Relaxed structures from a DFT study of interstitial H near the interface of orthorhombic Hf0.5Zr0.5O2(100) on amorphous SiO2

They can include metastable forms and reference structures, such as a clean host or a free molecule. Learned potentials proposed many of the starting structures, and made any amorphous part.

A periodic cell (HHf50O348Si74Zr50, charge +1), relaxed in HSE06:
523
Lattice="11.3553 11.343 0 -11.2586 11.343 0 0 0 25.8547" pbc="T T T"
O -1.608 7.975 0.023
O -1.558 19.324 0.03
O -0.097 10.244 0.06
O -0.042 21.59 0.055
O 2.898 5.993 0.162
O -6.343 7.644 0.239
O 4.975 7.635 0.235
O -4.503 12.405 0.182
O 6.797 12.403 0.185
O 2.942 17.342 0.156
O 0.364 6.782 0.315
O -4.028 8.846 0.261
O 7.282 8.844 0.253
O -1.933 13.232 0.291
O 9.368 13.227 0.284
O 0.412 18.128 0.322
O -8.843 10.926 0.381
O 2.461 10.912 0.376
O -6.344 15.479 0.407
O 4.957 15.479 0.411
Zr -2.186 4.121 0.962
Hf 1.105 4.976 0.967
Zr -8.842 13.175 0.961
Zr 2.462 13.171 0.968
Zr -2.133 15.47 0.966
Hf 1.158 16.324 0.975
Hf -7.738 9.301 1.074
Hf 3.571 9.284 1.053
Zr -0.008 8.584 1.214
Zr 0.043 19.935 1.217
Zr 4.657 5.835 1.311
Zr -4.466 10.686 1.294
Zr 6.84 10.683 1.289
Zr 4.701 17.182 1.308
Hf -3.076 7.393 1.408
Hf -0.792 11.941 1.448
Hf 10.515 11.944 1.442
Hf -5.342 14.126 1.372
Hf 5.965 14.126 1.37
Hf -3.026 18.741 1.412
O -2.511 10.75 1.759
O 8.797 10.748 1.756
O -7.013 12.961 1.789
O 4.292 12.962 1.789
O -0.39 3.711 1.851
O -4.713 6.207 1.88
O 1.87 8.457 1.882
O -0.34 15.06 1.854
O -4.66 17.549 1.882
O 1.917 19.803 1.893
O 2.019 3.403 2.447
O -5.988 10.089 2.41
O 5.316 10.089 2.404
O -3.568 14.67 2.437
O 7.737 14.67 2.438
O 0.935 1.091 2.461
O 0.981 12.433 2.464
O 2.067 14.744 2.454
O -2.417 5.61 2.593
O -1.403 7.93 2.569
O -2.366 16.955 2.595
O -1.352 19.275 2.572
O 3.197 5.585 2.655
O -7.147 7.913 2.668
O 4.161 7.914 2.66
O -0.275 10.229 2.699
O 3.238 16.926 2.65
O -0.226 21.575 2.696
O -4.782 12.366 2.754
O 6.524 12.365 2.754
O 0.705 6.16 2.933
O 0.754 17.502 2.938
O -3.819 8.702 2.959
O 7.487 8.705 2.957
O -8.288 10.746 3.03
O 3.016 10.752 3.037
O -5.965 15.4 3
O 5.34 15.4 3.003
O -1.512 1.631 3.106
O -1.462 12.976 3.109
Zr 0.257 2.849 3.622
Zr 2.426 7.33 3.617
Zr -6.665 11.854 3.621
Zr 4.64 11.854 3.619
Zr 0.305 14.193 3.626
Zr 2.474 18.672 3.624
Zr -4.246 5.119 3.659
Zr -2.038 9.696 3.731
Zr 9.27 9.699 3.73
Zr -4.196 16.463 3.66
Hf 3.43 4.082 4.021
Hf -0.999 6.302 4.023
Hf -5.652 8.593 3.969
Hf 5.652 8.596 3.965
Hf -10.046 10.884 3.987
Hf 1.26 10.883 3.99
Hf -3.305 13.158 4.028
Hf 8 13.158 4.026
Hf 3.479 15.425 4.022
Hf -0.95 17.647 4.026
O -0.953 4.25 4.528
O -5.466 6.541 4.481
O 5.842 6.543 4.478
O 1.263 8.799 4.505
O -3.192 11.11 4.537
O 8.114 11.11 4.537
O -7.739 13.34 4.469
O 3.568 13.341 4.473
O -0.904 15.594 4.531
O 1.312 20.143 4.509
O 0.519 1.285 5.028
O -6.232 10.348 5.029
O 5.074 10.349 5.029
O 0.566 12.628 5.034
O 2.762 5.821 5.117
O -1.728 8.097 5.059
O -3.952 14.907 5.062
O 7.353 14.908 5.062
O 2.811 17.163 5.12
O -1.68 19.442 5.061
O 1.689 3.554 5.233
O -2.826 5.829 5.225
O 1.737 14.896 5.24
O -2.777 17.172 5.227
O -7.349 8.083 5.271
O 3.958 8.085 5.265
O -0.582 10.38 5.278
O -5.053 12.641 5.348
O -0.533 21.724 5.276
O 6.255 12.642 5.35
O 0.197 6.541 5.714
O -4.326 8.832 5.666
O 6.978 8.831 5.665
O -8.818 11.1 5.712
O 2.486 11.1 5.717
O -6.561 15.616 5.71
O 4.745 15.615 5.714
O 0.247 17.885 5.718
O -2.074 13.379 5.756
O 9.232 13.38 5.753
Zr -2.195 4.087 6.302
Zr 4.579 6.349 6.282
Zr 0.082 8.634 6.272
Zr -4.445 10.892 6.29
Zr 6.86 10.893 6.29
Zr -8.946 13.147 6.285
Zr 2.362 13.147 6.288
Zr -2.145 15.43 6.303
Zr 4.628 17.691 6.287
Zr 0.13 19.979 6.274
Hf -3.181 7.433 6.594
Hf -7.652 9.686 6.614
Hf 3.655 9.686 6.613
Hf -0.888 11.981 6.614
Hf 10.417 11.982 6.611
Hf -3.133 18.778 6.593
Hf 1.367 5.141 6.656
Hf -5.397 14.23 6.665
Hf 5.909 14.229 6.668
Hf 1.416 16.485 6.662
O -4.879 6.256 7.118
O 1.927 8.579 7.134
O -4.83 17.598 7.115
O 1.974 19.926 7.14
O -0.359 3.999 7.174
O -2.627 10.857 7.186
O 8.679 10.857 7.184
O -7.122 13.108 7.194
O 4.183 13.107 7.197
O -0.311 15.343 7.179
O 0.827 1.145 7.591
O -1.411 7.969 7.642
O 0.877 12.49 7.6
O -1.363 19.313 7.643
O 3.147 5.673 7.687
O -5.898 10.249 7.651
O 5.407 10.25 7.653
O -3.63 14.791 7.72
O 7.675 14.792 7.722
O 3.195 17.018 7.693
O -2.533 5.703 7.843
O -0.269 10.229 7.83
O -2.483 17.046 7.846
O -0.223 21.572 7.828
O 1.989 3.406 7.937
O -7.035 7.996 7.875
O 4.274 7.995 7.868
O 2.036 14.753 7.948
O -4.736 12.518 7.989
O 6.568 12.518 7.991
O 0.761 6.289 8.335
O -3.783 8.59 8.322
O 7.524 8.592 8.32
O 0.81 17.632 8.341
O -1.532 1.776 8.421
O -8.233 10.841 8.369
O 3.072 10.84 8.37
O -1.482 13.121 8.422
O -6.01 15.325 8.417
O 5.294 15.325 8.423
Zr 0.179 2.896 8.947
Zr -4.365 5.236 8.913
Zr 2.503 7.445 8.875
Zr -2.078 9.75 8.885
Zr 9.227 9.753 8.883
Zr -4.316 16.577 8.909
Zr 2.552 18.789 8.882
Zr -6.514 11.994 8.96
Zr 4.791 11.996 8.963
Zr 0.229 14.239 8.952
Hf -10.082 10.833 9.144
Hf 1.224 10.839 9.148
Hf -1.093 6.432 9.178
Hf -1.045 17.779 9.18
Hf 3.426 4.05 9.343
Hf -5.598 8.72 9.288
Hf 5.708 8.722 9.284
Hf -3.322 13.284 9.351
Hf 7.982 13.287 9.353
Hf 3.477 15.397 9.354
O -5.6 6.628 9.69
O 5.713 6.631 9.686
O 1.224 8.788 9.656
O 1.267 20.126 9.659
O -0.986 4.373 9.827
O -0.933 15.718 9.835
O -2.989 11.298 9.983
O 8.312 11.298 9.981
O -7.711 13.327 9.999
O 3.588 13.329 10
O 0.651 1.229 10.095
O 0.687 12.574 10.113
O 2.739 5.841 10.248
O -1.698 8.172 10.231
O -6.126 10.486 10.24
O 5.171 10.484 10.245
O -1.652 19.518 10.232
O 2.784 17.188 10.26
O -2.888 5.991 10.4
O -0.583 10.392 10.364
O -3.948 15.067 10.411
O 7.354 15.068 10.413
O -2.839 17.334 10.401
O -0.537 21.739 10.362
O 3.896 8.216 10.543
O 1.611 3.557 10.621
O -7.409 8.22 10.556
O -5.053 12.813 10.636
O 6.249 12.816 10.638
O 1.657 14.903 10.641
O -4.273 8.981 10.941
O 7.027 8.98 10.941
O 0.018 6.575 11.005
O -6.588 15.669 11.042
O 0.059 17.918 11.014
O -2.143 2.234 11.141
O -9.033 10.86 11.119
O 2.281 10.87 11.117
O -2.088 13.579 11.142
O 4.713 15.669 11.057
Zr 4.462 6.42 11.436
Zr 0.132 8.681 11.44
Zr 4.51 17.769 11.45
Zr 0.177 20.029 11.444
Zr -2.262 4.298 11.491
Zr -9.082 12.908 11.506
Zr 2.227 12.912 11.513
Zr -2.21 15.64 11.487
Zr -4.562 10.981 11.682
Zr 6.739 10.988 11.683
Hf -1.276 11.773 11.661
Hf 10.023 11.772 11.66
Hf 1.234 5.28 11.841
Hf -3.068 7.579 11.832
Hf -3.024 18.925 11.826
Hf 1.281 16.63 11.853
Hf -5.354 14.404 12.096
Hf 5.956 14.412 12.112
O -4.917 6.411 12.155
O 6.389 6.402 12.155
O 1.819 8.265 12.29
Hf -7.962 9.52 12.319
Hf 3.358 9.517 12.296
O 1.86 19.605 12.299
O -0.442 4.012 12.51
O -0.401 15.355 12.538
O 0.266 1.501 12.592
O 8.451 11.146 12.599
O -2.851 11.156 12.601
O 0.313 12.846 12.622
O 3.009 5.832 12.821
O 3.05 17.185 12.835
O -1.411 8.206 12.884
O -0.343 10.354 12.944
O -1.371 19.551 12.882
O -0.298 21.697 12.941
O -2.524 5.829 12.989
O -7.802 12.351 12.97
O 3.506 12.373 12.978
O -2.479 17.172 12.992
O -6.146 10.414 13.079
O 5.157 10.424 13.076
O -5.182 12.632 13.138
O 6.124 12.637 13.14
O -6.687 7.764 13.186
O 4.618 7.77 13.165
O -3.816 15.177 13.23
O 7.501 15.183 13.229
O 1.888 3.291 13.259
O 1.938 14.642 13.287
Si 0.276 2.885 13.399
Si 0.332 14.234 13.417
O -4.011 8.319 13.527
O 7.29 8.316 13.525
Si -5.193 7.272 13.569
Si 6.105 7.275 13.559
O -6.732 14.773 13.564
O 4.581 14.789 13.587
O 0.804 5.867 13.763
Si -6.476 11.869 13.773
Si 4.829 11.876 13.779
O 0.846 17.212 13.779
Si -0.966 9.3 14.016
Si -0.933 20.651 14.014
Si -3.492 5.184 14.141
Si -3.468 16.53 14.121
O -8.606 9.879 14.188
O 2.717 9.88 14.168
Si 2.279 6.136 14.309
Si 2.321 17.495 14.321
Si 3.157 3.523 14.366
Si 3.214 14.88 14.391
O -4.812 6.057 14.613
O -4.779 17.402 14.611
O 0.313 8.753 14.824
O 0.336 20.097 14.831
O -0.27 2.689 14.857
O -0.198 14.039 14.896
O -2.086 9.618 15.144
O 9.188 9.62 15.126
O 2.893 4.9 15.161
O 2.539 7.453 15.181
Si 1.89 8.94 15.161
O 2.932 16.258 15.18
O 2.56 18.807 15.207
Si 1.909 20.297 15.188
O -6.505 12.025 15.405
O 4.795 12.03 15.408
O -2.617 5.006 15.486
O -8.41 13.71 15.466
O 2.906 13.733 15.503
O -2.6 16.348 15.484
O -10.907 11.647 15.981
O 0.411 11.642 16.015
Si -0.244 1.783 16.189
Si -0.177 13.108 16.197
Si -7.179 13.176 16.351
Si 4.154 13.187 16.372
O -1.781 7.361 16.463
O -6.213 14.498 16.509
O 5.12 14.493 16.546
O -1.786 18.724 16.476
Si -2.069 8.946 16.632
O 9.562 12.939 16.599
O -1.733 12.959 16.642
Si -2.069 20.328 16.624
Si -1.899 5.772 16.728
O 1.816 9.551 16.684
Si -1.895 17.146 16.7
O 1.814 20.909 16.709
O -0.479 16.381 17.009
O -0.504 5.02 17.055
Si 0.585 10.472 17.161
Si 0.579 21.855 17.151
O 0.551 2.649 17.299
O -3.791 14.443 17.338
O -3.485 9.169 17.445
O 7.766 9.174 17.427
O -0.827 9.683 17.4
O 0.545 13.971 17.373
O 7.552 14.407 17.355
O -0.827 21.044 17.392
Si -5.281 14.955 17.731
Si -2.669 13.449 17.815
Si 6.092 14.918 17.765
O -7.591 12.756 17.867
O 3.719 12.751 17.878
Si 8.766 13.511 17.876
Si -0.212 3.819 18.116
O -2.678 5.569 18.112
Si -0.105 15.245 18.065
O -5.183 16.532 18.103
O -2.624 16.877 18.118
O 6.142 16.493 18.159
O 0.922 11.3 18.515
O -10.493 11.356 18.508
O -1.552 3.098 18.711
O -3.228 12.288 18.726
O 8.18 12.268 18.705
O -1.575 14.487 18.734
Si -4.206 8.906 18.901
Si 7.063 8.934 18.895
Si -3.971 5.8 19.011
O -5.731 14.127 19.032
Si -3.953 17.171 18.975
O 5.606 14.086 19.06
O -5.812 9.075 19.194
O 5.454 9.054 19.192
O 0.681 4.338 19.33
O -3.987 7.373 19.294
O 7.314 7.385 19.274
Si -7.029 13.205 19.337
Si 4.302 13.185 19.347
H -2.033 15.06 19.376
O 0.628 15.726 19.366
O 1.275 6.905 19.697
O 1.357 18.248 19.695
O -3.476 9.935 19.924
O 7.783 9.953 19.914
Si 0.337 10.943 19.98
O -1.215 11.304 20.006
Si -2.794 11.379 20.011
Si 8.505 11.391 20.014
O 0.648 20.716 20.035
Si 0.366 22.288 19.99
O 0.531 9.368 20.105
O -6.542 11.903 20.13
O 4.748 11.869 20.141
O 10.069 11.19 20.174
O -3.847 5.057 20.431
Si 1.172 5.436 20.373
O -8.191 8.719 20.423
O 3.073 8.73 20.419
O -7.977 14.012 20.383
O 3.341 13.996 20.389
O -3.784 16.341 20.355
Si 1.22 16.809 20.407
Si 1.54 8.231 20.589
Si -6.587 8.801 20.618
Si 4.677 8.796 20.618
Si 1.626 19.59 20.574
O 2.65 5.105 20.907
O 2.672 16.405 20.91
O -10.249 11.762 21.149
O 1.013 11.78 21.162
O -6.173 15.677 21.223
O 5.122 15.699 21.235
O -3.221 12.21 21.298
O 8.017 12.214 21.286
Si 3.56 3.904 21.434
O 5.192 7.447 21.355
O -6.079 7.46 21.366
Si 3.617 15.226 21.443
O 0.207 5.512 21.673
O 5.053 9.937 21.706
O -6.222 9.96 21.691
Si -6.565 11.524 21.711
Si 4.726 11.506 21.724
Si -4.666 15.942 21.675
Si 6.631 15.954 21.709
O 0.232 16.892 21.681
O 1.069 7.935 22.109
O 1.113 19.304 22.086
O -3.985 14.591 22.212
O 7.265 14.591 22.268
O -7.984 11.78 22.371
O 3.296 11.765 22.365
Si -3.997 12.999 22.445
Si 7.277 12.998 22.449
O -5.493 12.415 22.527
Si -9.559 11.988 22.577
Si 1.729 11.987 22.585
O 5.782 12.4 22.552
O -4.793 5.769 22.84
Si 0.471 6.609 22.845
O -4.712 17.122 22.776
Si -5.818 7.024 22.908
Si 5.489 7.014 22.892
Si 0.51 17.997 22.852
O 3.35 3.661 23.023
O 3.391 14.997 23.032
O 1.386 2.119 23.163
O 1.422 13.464 23.17
O 4.132 6.639 23.662
O -0.886 6.753 23.699
O -10.054 10.908 23.688
O 1.23 10.907 23.69
O 4.159 18.025 23.657
O -0.846 18.124 23.704
O -5.116 8.22 23.763
O 6.194 8.202 23.754
O 8.125 12.737 23.803
O -3.165 12.755 23.804
O 1.649 6.207 23.854
O 1.688 17.586 23.852
Si 2.494 2.844 24.143
Si 2.536 14.182 24.151
Si 2.863 6.925 24.669
Si 2.903 18.294 24.677
O -7.955 13.079 24.973
O 3.34 13.068 24.976
O 2.712 8.456 25.153
O 2.743 19.819 25.173
Si -1.1 6.437 25.29
Si -5.411 8.675 25.269
Si 5.902 8.666 25.259
Si -10.152 11.088 25.276
Si 1.148 11.084 25.28
Si -3.316 13.249 25.312
Si 7.984 13.243 25.304
Si -1.051 17.788 25.297
O 1.867 3.575 25.5
O 1.914 14.917 25.509
O -0.562 16.148 25.548
O -0.613 4.798 25.551
O 5.229 10.089 25.639
O -6.079 10.099 25.652
O -3.803 14.749 25.66
O 7.498 14.743 25.662
O 0.597 1.209 25.792
O -2.651 5.892 25.836
O 0.644 12.548 25.798
O -2.602 17.24 25.837
